Relaxed structures from a DFT study of the aqueous cleavage of the Si-N bond of SiF2-NH in the ring SiF2NH(SiH2NH)3 (a cluster model of silicon nitride) by F⁻; 3 further explicit waters

They can include metastable forms and fragments. Learned potentials proposed many of the starting structures.

The reactants' complex (3 F, 16 H, 4 N, 3 O and 4 Si atoms, charge -1, singlet), relaxed in B3LYP-D4 in a continuum of water:
30
pbc="F F F"
F -1.124 -3.406 0.288
Si -1.214 -1.795 0.361
F -1.751 -1.555 1.863
N 0.284 -1.036 0.239
Si 1.429 -1.066 -1.058
N 1.62 0.544 -1.674
Si 0.278 1.577 -2.073
N -1.103 0.663 -2.563
Si -2.48 0.23 -1.622
N -2.33 -1.312 -0.814
F 1.07 0.468 2.471
O -1.103 1.89 2.125
O 2.733 1.778 0.9
O 0.995 -1.703 3.915
H 0.584 -0.512 1.084
H 0.889 -2.024 -2.055
H 2.766 -1.527 -0.616
H 2.487 0.723 -2.187
H -0.165 2.358 -0.895
H 0.752 2.488 -3.141
H -0.988 0.136 -3.432
H -3.682 0.1 -2.475
H -2.64 1.314 -0.626
H -3.083 -1.973 -1.018
H -1.193 1.963 1.163
H -0.278 1.352 2.257
H 2.429 1.472 0.024
H 2.133 1.306 1.532
H 1.05 -0.857 3.395
H 1.634 -1.597 4.634

The products' complex (3 F, 16 H, 4 N, 3 O and 4 Si atoms, charge -1, singlet), relaxed in B3LYP-D4 in a continuum of water:
30
pbc="F F F"
F 2.099 -3.145 -1.446
Si 1.515 -1.745 -0.802
F 2.688 -1.866 0.45
N 0.213 -1.788 0.333
Si -1.456 -2.061 -0.036
N -2.267 -0.774 -0.858
Si -3.365 0.413 -0.27
N -2.585 1.955 -0.309
Si -0.877 2.223 -0.286
N 0.001 1.482 1.014
F 0.371 -1.658 -2.097
O 2.754 1.776 0.423
O 2.281 -0.351 -1.344
O 3.538 -0.068 2.377
H 0.079 0.461 0.968
H -1.616 -3.298 -0.84
H -2.147 -2.232 1.266
H -1.975 -0.659 -1.831
H -3.744 -0.014 1.102
H -4.606 0.508 -1.083
H -3.176 2.787 -0.262
H -0.236 1.696 -1.514
H -0.686 3.69 -0.195
H 1.803 1.813 0.705
H 0.474 -1.878 1.314
H 2.732 1.056 -0.245
H 1.844 0.047 -2.111
H -0.256 1.75 1.966
H 3.263 -0.819 1.817
H 3.337 0.699 1.793

An intermediate (3 F, 16 H, 4 N, 3 O and 4 Si atoms, charge -1, singlet), relaxed in B3LYP-D4 in a continuum of water:
30
pbc="F F F"
F 0.685 -2.044 -0.443
Si 1.7 -0.773 0.228
F 2.981 -1.811 0.146
N 0.708 -0.825 1.657
Si -0.542 -2.006 1.91
N -1.926 -1.793 0.893
Si -2.14 -1.781 -0.826
N -1.478 -0.442 -1.698
Si 0.119 -0.187 -2.32
N 1.344 0.185 -1.161
F 2.74 0.425 0.91
O 0.043 3.477 -0.353
O 2.705 3.168 0.454
O -1.018 1.552 1.281
H -0.441 0.755 1.342
H -0.022 -3.389 1.794
H -1.022 -1.811 3.304
H -2.742 -1.443 1.398
H -1.608 -3.023 -1.428
H -3.614 -1.726 -1.013
H -2.035 0.412 -1.631
H 0.044 0.994 -3.22
H 0.482 -1.379 -3.122
H -0.068 3.205 -1.276
H 1.068 -0.352 2.485
H 1.781 3.304 0.142
H 2.752 2.21 0.639
H 1.722 1.13 -1.186
H -1.849 1.216 0.913
H -0.369 2.752 0.182

An intermediate (3 F, 16 H, 4 N, 3 O and 4 Si atoms, charge -1, singlet), relaxed in B3LYP-D4 in a continuum of water:
30
pbc="F F F"
F 0.17 -0.916 -1.787
Si -1.506 -1.263 -1.31
F -3.135 -1.563 -0.852
N -1.762 0.465 -1.362
Si -0.609 1.619 -1.819
N 0.777 1.78 -0.626
Si 2.108 0.538 -0.369
N 1.638 -0.69 0.705
Si 0.809 -2.197 0.466
N -0.874 -2.02 0.128
F -0.152 2.177 1.753
O 1.592 0.974 3.291
O -1.711 0.073 2.15
O -1.657 -2.159 -2.725
H -2.666 0.815 -1.05
H -1.226 2.964 -1.764
H 0.054 1.421 -3.12
H 1.25 2.668 -0.857
H 2.55 0.076 -1.693
H 3.148 1.372 0.27
H 1.687 -0.381 1.685
H 0.91 -2.935 1.751
H 1.533 -2.963 -0.576
H 0.358 1.967 0.36
H -1.52 -2.594 0.669
H 2.396 1.513 3.313
H -1.151 0.873 1.991
H -1.417 -0.566 1.47
H -2.539 -2.541 -2.836
H 0.947 1.494 2.741

An intermediate (3 F, 16 H, 4 N, 3 O and 4 Si atoms, charge -1, singlet), relaxed in B3LYP-D4 in a continuum of water:
30
pbc="F F F"
F 0.365 -0.724 -1.677
Si -1.148 -1.107 -0.857
F -2.631 -1.388 -0.069
N -1.474 0.714 -0.787
Si -0.311 1.854 -1.594
N 1.191 1.886 -0.784
Si 2.527 0.779 -0.729
N 2.366 -0.491 0.445
Si 1.499 -2.001 0.388
N -0.219 -1.826 0.392
F -1.545 1.547 1.692
O -3.052 -0.41 2.562
O 0.82 0.931 2.632
O -1.736 -1.83 -2.235
H -2.429 0.882 -1.132
H -0.951 3.178 -1.434
H -0.24 1.481 -3.016
H 1.263 2.643 -0.101
H 2.768 0.263 -2.093
H 3.7 1.569 -0.281
H 3.136 -0.502 1.119
H 1.868 -2.727 1.629
H 1.937 -2.807 -0.777
H -1.525 1.021 0.244
H -0.718 -2.163 1.213
H -2.491 0.369 2.307
H -0.077 1.168 2.275
H 1.266 0.477 1.891
H -1.108 -1.85 -2.972
H -3.05 -0.94 1.746

An intermediate (3 F, 16 H, 4 N, 3 O and 4 Si atoms, charge -1, singlet), relaxed in B3LYP-D4 in a continuum of water:
30
pbc="F F F"
F -1.509 1.837 1.831
Si -1.38 0.647 0.608
F -2.457 -0.405 1.479
N 0.121 -0.038 1.37
Si 0.55 -1.674 1.015
N 1.416 -1.871 -0.473
Si 1.032 -1.399 -2.085
N 1.008 0.304 -2.433
Si -0.17 1.52 -2.202
N -0.388 1.986 -0.475
F -2.776 1.302 -0.162
O 2.437 1.354 0.678
O -1.131 -0.489 -0.717
O -1.912 -1.262 3.983
H 0.214 0.201 2.358
H 1.506 -2.113 2.075
H -0.594 -2.621 1.067
H 2.396 -2.126 -0.349
H 2.178 -1.901 -2.896
H -0.191 -2.057 -2.593
H 1.872 0.647 -2.856
H -1.505 1.257 -2.765
H 0.376 2.737 -2.858
H 0.529 2.173 -0.052
H 1.629 0.812 0.92
H 2.698 1.011 -0.19
H -1.934 -0.836 -1.125
H -0.904 2.869 -0.413
H -2.08 -0.946 3.067
H -1.032 -0.919 4.195

An intermediate (3 F, 16 H, 4 N, 3 O and 4 Si atoms, charge -1, singlet), relaxed in B3LYP-D4 in a continuum of water:
30
pbc="F F F"
F -1.308 1.829 1.956
Si -1.511 0.558 0.792
F -2.433 -0.321 1.954
N 0.041 -0.338 1.672
Si 0.268 -2.058 1.193
N 0.935 -2.247 -0.367
Si 0.303 -1.973 -1.962
N 0.308 -0.351 -2.544
Si -0.609 1.04 -2.075
N -0.465 1.452 -0.401
F -2.974 1.247 0.236
O 2.238 1.509 0.121
O -1.528 -0.797 -0.334
O 1.263 2.775 2.492
H -0.112 -0.276 2.684
H 1.295 -2.582 2.133
H -0.996 -2.767 1.46
H 1.907 -2.56 -0.361
H 1.273 -2.683 -2.845
H -1.01 -2.631 -2.13
H 1.107 -0.137 -3.142
H -2.014 0.91 -2.542
H -0.014 2.169 -2.851
H 1.268 1.407 -0.136
H 0.905 0.188 1.503
H 2.631 0.632 0.003
H -2.354 -1.295 -0.373
H -0.488 2.461 -0.246
H 0.336 2.497 2.356
H 1.739 2.343 1.752

A reactant or product on its own (2 F, 10 H, 4 N and 4 Si atoms, singlet), relaxed in B3LYP-D4 in a continuum of water:
20
pbc="F F F"
F -1.476 -1.004 3.142
Si -0.852 -0.326 1.822
F -0.128 0.993 2.407
N -2.122 0.031 0.77
Si -1.997 0.249 -0.961
N -0.626 1.196 -1.399
Si 0.974 0.657 -1.783
N 2.037 0.453 -0.43
Si 2.022 -0.828 0.722
N 0.377 -1.25 1.121
H -3.028 0.258 1.185
H -1.827 -1.055 -1.64
H -3.265 0.894 -1.367
H -0.692 2.186 -1.148
H 1.612 1.648 -2.679
H 0.802 -0.659 -2.44
H 2.698 1.211 -0.256
H 2.79 -0.371 1.902
H 2.599 -2.091 0.201
H 0.103 -2.193 0.833

A reactant or product on its own (3 F, 11 H, 4 N and 4 Si atoms, singlet), relaxed in B3LYP-D4 in a continuum of water:
22
pbc="F F F"
N 1.339 -1.514 0.986
Si -0.206 -1.562 1.788
N -0.745 0.027 2.183
Si -1.308 1.298 1.152
N -0.089 2.184 0.297
Si 0.614 1.793 -1.222
N 0.628 0.061 -1.394
Si -0.069 -0.89 -2.562
F 0.314 -2.423 -2.364
F -1.665 -0.852 -2.61
F 0.354 -0.499 -4.05
H 1.679 -2.396 0.595
H 2.105 -1.066 1.492
H -1.12 -2.196 0.807
H -0.202 -2.34 3.054
H -0.582 0.302 3.154
H -2.175 0.678 0.125
H -2.049 2.253 2.007
H 0.343 2.961 0.802
H -0.153 2.275 -2.4
H 1.974 2.379 -1.263
H 1.013 -0.472 -0.578
